formula, symmetry, functional, result
tetragonal IrNi2, "I4/mmm, No. 139", optB86b-vdW, "near-Fermi-level density of states (DOS, window half-width ≈ 0.4 eV) 1.674 states/eV per atom"
hexagonal GaInPd2, "P63/mmc, No. 194", DFT (r2SCAN), cell parameter a 4.181 Å; lattice parameter c 9.060 Å